| Crystal | Space group | Functional | Position of the strongest infrared absorption band [cm^-1] | IR intensity of the most intense mode [km/mol] | IR intensity summed over all modes [km/mol] | Maximum polar-mode LO frequency ω_LO [cm^-1] |
|---|---|---|---|---|---|---|
| rhombohedral CaFe2Ti2(PO4)6 | R3, No. 146 | r2SCAN+U and HSE06 | 951 | 5980 | 57876 | 1205 |